First-principles data

Task: estimate the HSE06 on r2SCAN geometries result for (10-10) cleavage through a layer of substitutional Ga on Al sites in aluminum nitride (P6₃mc) (wurtzite-type, 1 Ga per 4 planar primitive cells (1.62 at./nm²), electrically neutral cell, fracture through the 1.79 Å gap between atomic planes, Al and N in the outermost layer of each face) (remark: not checked against measurements; may depend on the slab's thickness).
Answer: change in relaxed work of separation per Ga atom (bulk-to-surface segregation energy, negative if embrittling) -0.28 eV, relative shift of the relaxed separation work from the pure-crystal value -1.5 % and relaxed work of separation W_sep (both surfaces combined) 4.60 J m⁻²